formula, space group, case, theory, result
Li2VSe2, P-4m2, spins alternating (001) planes, HSE, highest spin magnetic moment among all atomic sites 2.609 μ_B
Mn1 Ni1, "P4/mmm, no. 123", -0.75% uniaxial strain along [001], GGA-PBEsol, highest spin magnetic moment among all atomic sites 2.689 μ_B; strain energy 0.336 meV/atom; uniaxial stress σ (positive in tension) -1.399 GPa